Calculated properties

| formula | symmetry | method | result | experimental value |
|---|---|---|---|---|
| ThC9 | P-3m1 | r2SCAN+rVV10 | D_calc 5.54 g/cm³; energy relative to the most stable decomposition products 96 meV per atom; energy of cohesion 7.61 eV atom⁻¹; total DOS at the Fermi energy 0.19 per eV per atom | - |
| Na2Li3Fe5O10 | P-1 | r2SCAN+U | mean atomic volume 9.8 Å³ per atom | - |
| NiPd2 | R-3m | r²SCAN | net magnetization 0.00 Bohr magnetons per atom | - |
| thallium tetrathiophosphate (Tl3PS4) | P-42_1c | r2SCAN+rVV10 | D_calc 5.98 g/cm³; energy relative to the most stable decomposition products 45 meV per atom; energy of cohesion 3.33 eV atom⁻¹ | Tl3PS4 (K3PS4 type, Pnma): density = 6.04 g/cm³ (X-ray density, X-ray diffraction) |
| BiAlSe3 | Ama2 | r²SCAN | electronic dielectric permittivity εel (r2SCAN meta-GGA) 7.57 | - |
| NaCdAuO2 | C2/m | HSE06 | calculated electronic band gap 1.81 eV | - |
| SrY2Zn2Bi4 | P6_3/mmc | r²SCAN | ΔEf -0.65 eV atom⁻¹ | - |
| quaternary Heusler VMnCoAl | F-43m | GGA-PBE | calculated electronic band gap 0.00 eV | - |
| Tl2CuMnCl6 | P4/mnc | r2SCAN+U | mean atomic volume 24.4 Å³ per atom | - |
| ZrCo2Be | R-3m | GGA-PBE | shear modulus μ 38 GPa; Young's modulus (Y) 99 GPa | - |
| Rb3Gd2O5 | P2/m | r²SCAN | net magnetization 0.00 Bohr magnetons per atom | - |
| HoZrN2 | R-3m | r²SCAN | ΔEf -2.01 eV atom⁻¹ | - |